{"formula": "α-ferrous sulfate", "sg": "Cmcm", "case": "neutral iron vacancy (V_Fe), 36-atom host supercell", "xc": "HSE06", "net spin moment of the cell [μB]": 22, "largest spin moment on one atom [μB]": 4.189}
{"formula": "calcium metasilicate-walstromite", "case": "indium substitutional on calcium (In_Ca) (site 3 of 3), on 1 of 6 sublattice sites", "xc": "r2SCAN+D3(BJ)-ATM", "net spin moment of the cell [μB]": 1, "largest spin moment on one atom [μB]": 0.236}
{"formula": "HfVSi2O7", "sg": "C2", "case": "fluorine substitutional on oxygen (F_O) (site 1 of 4), on 1 of 21 sublattice sites", "xc": "PBEsol", "net spin moment of the cell [μB]": 8, "largest spin moment on one atom [μB]": 2.269}
{"formula": "copper lead fluoride (CuPbF6)", "sg": "P-1", "case": "neutral lead vacancy (V_Pb), 32-atom host supercell", "xc": "LDA+U", "remark": "doubtful: the run may have ended in a false, metastable or unconverged electronic or spin state", "net spin moment of the cell [μB]": 0.143, "largest spin moment on one atom [μB]": 0.035}
{"formula": "cesium hexachloroniobate(V)", "sg": "R-3m", "case": "tungsten substitutional on niobium (W_Nb), on 1 of 4 sublattice sites", "xc": "PBEsol", "net spin moment of the cell [μB]": 1, "largest spin moment on one atom [μB]": 0.569}
{"formula": "β-barium orthotitanate", "case": "bismuth substitutional on barium (Bi_Ba) (8-fold site), on 1 of 8 sublattice sites", "xc": "r2SCAN+rVV10", "net spin moment of the cell [μB]": 1, "largest spin moment on one atom [μB]": 0.177}
{"formula": "H4CoO2Br2", "sg": "C2/m", "case": "sulfur substitutional on bromine (S_Br), on 1 of 6 sublattice sites", "xc": "PBEsol", "net spin moment of the cell [μB]": 6, "largest spin moment on one atom [μB]": 2.419}
{"formula": "lutetium zinc oxide (Lu2ZnO4)", "sg": "C2/m", "case": "aluminum substitutional on zinc (Al_Zn), on 1 of 4 sublattice sites", "xc": "PBEsol", "net spin moment of the cell [μB]": 0.945, "largest spin moment on one atom [μB]": 0.071}
{"formula": "Li2Cu2TeO6", "sg": "C2/m", "case": "sodium substitutional on lithium (Na_Li), on 1 of 8 sublattice sites", "xc": "r²SCAN", "net spin moment of the cell [μB]": 0.000, "largest spin moment on one atom [μB]": 0.657}
{"formula": "ordered W0.25Mo0.75", "sg": "Fm-3m", "case": "iron substitutional on molybdenum (Fe_Mo) (next to 4 Mo and 4 W), with 8.33% iron", "xc": "r²SCAN", "remark": "doubtful: the moment doesn't fit the electron count, so bands are partly filled on this k-mesh", "net spin moment of the cell [μB]": 2.949, "largest spin moment on one atom [μB]": 2.782}
{"formula": "hexagonal zinc telluride", "sg": "P6_3mc", "case": "chromium substitutional on zinc (Cr_Zn), on 1 of 18 sublattice sites", "xc": "LDA", "net spin moment of the cell [μB]": 4.002, "largest spin moment on one atom [μB]": 3.550}
{"formula": "iron rhodium selenide (FeRh2Se4)", "sg": "P-1", "case": "gold substitutional on iron (Au_Fe), on 1 of 4 sublattice sites", "xc": "LDA", "remark": "doubtful: the moment doesn't fit the electron count, so bands are partly filled on this k-mesh", "net spin moment of the cell [μB]": 3.177, "largest spin moment on one atom [μB]": 3.018}
{"formula": "tin aluminum oxide (SnAl4O7)", "sg": "Pmn2_1", "case": "bismuth substitutional on tin (Bi_Sn), on 1 of 4 sublattice sites", "xc": "SOGGA", "net spin moment of the cell [μB]": 1.001}
{"formula": "Bi5SbS3Te6", "case": "neutral antisite bismuth on the sulfur sublattice (Bi_S) (site 2 of 3) in a sheet, 30-atom host supercell", "xc": "r²SCAN", "remark": "doubtful: the moment doesn't fit the electron count, so bands are partly filled on this k-mesh", "net spin moment of the cell [μB]": 0.611, "largest spin moment on one atom [μB]": 0.105}
{"formula": "spinel Mg2VO4", "case": "cadmium substitutional on vanadium (Cd_V), on 1 of 4 sublattice sites", "xc": "HSE06", "net spin moment of the cell [μB]": 1, "largest spin moment on one atom [μB]": 0.920}
{"formula": "SiSTe", "sg": "P-1", "case": "aluminum substitutional on silicon (Al_Si), on 1 of 12 sublattice sites", "xc": "rev-vdW-DF2", "remark": "doubtful", "net spin moment of the cell [μB]": 0.248, "largest spin moment on one atom [μB]": 0.044}